{"compound": "Mg2Cd4SeTe5", "space_group": "P3m1", "method": "DFT-PBEsol", "bulk modulus [GPa]": 41}
{"compound": "SrRh2P2", "space_group": "P3_221", "method": "SevenNet-l3i5 (machine-learned potential)", "bulk modulus [GPa]": 128}
{"compound": "Ba3SrZn4In4", "space_group": "Pm", "method": "DFT-PBEsol", "bulk modulus [GPa]": 34}
{"compound": "AuCoTe2", "space_group": "P6_3/mmc", "method": "DFT-PBEsol", "bulk modulus [GPa]": 75}
{"compound": "MnPdNi2", "space_group": "P4/mmm", "method": "HISS", "bulk modulus [GPa]": 112}
{"compound": "TiRuIrAl", "space_group": "F-43m", "method": "PET-OMat-S (machine-learned potential)", "bulk modulus [GPa]": 216}
{"compound": "Pd3Pt3Ag2", "space_group": "P2/m", "method": "DFT-PBEsol", "bulk modulus [GPa]": 209}
{"compound": "In5B2AsSb6", "space_group": "R3m", "method": "PET-OMAD-S (machine-learned potential)", "bulk modulus [GPa]": 51}
{"compound": "Cs2K2OAt2", "space_group": "I4/mmm", "method": "DFT-PBEsol", "bulk modulus [GPa]": 12}
{"compound": "ordered Mg0.5Hg0.5Te0.25Se0.75", "space_group": "Fmm2", "method": "DFT-PBEsol", "bulk modulus [GPa]": 46}
{"compound": "WMoIrCo", "space_group": "Pmmm", "method": "DFT-PBEsol", "bulk modulus [GPa]": 322}
{"compound": "BaZnGa", "space_group": "C2/m", "method": "PET-OMat-S (machine-learned potential)", "bulk modulus [GPa]": 28}
{"compound": "GaBNAs", "space_group": "P-6m2", "method": "PET-OMAD-S+D3(BJ) (machine-learned potential)", "remark": "doubtful: it relaxed to a cell whose proportions differ from the given one's by over 8%", "bulk modulus [GPa]": 80}
{"compound": "AgNi2VS4", "space_group": "P-42m", "method": "MACE-MPA-0 (machine-learned potential)", "bulk modulus [GPa]": 28}
{"compound": "W3Ir", "space_group": "Pm-3n", "method": "SevenNet-0 (machine-learned potential)", "bulk modulus [GPa]": 342}
{"compound": "Cr2ZnB", "space_group": "P6_3/mmc", "method": "PET-OMat-S (machine-learned potential)", "bulk modulus [GPa]": 153}